AlTi4Si2N8 (P63mc) was studied in DFT (r2SCAN), where its solar absorptivity of a planar surface equals 48 %, its visible light transmittance of a film 200 nm thick equals 12 % and its reflectance at 555 nm equals 7 %.

scheelite-type NaReO4 (gap: HSE06, wavelength: 470, thickness: 500) was studied in r2SCAN with independent particles and HSE06's gap, where its spread of the absorption onset energy E_onset between polarisations equals 0.02 eV, its absorption coefficient at 470 nm equals 0.00 per μm, its theoretical maximum solar cell efficiency for a film 500 nm thick equals 0.0 %, its IPA optical dielectric constant equals 3.73 and its Abbe number equals 29.4.